Calculated properties

compound; space group; theory; lowest ω_opt(Γ) (< 0 if imaginary) [cm-1]
AlSe4W; Cmmm, #65; PET-MAD-S 1.6 (machine-learned potential); -38.38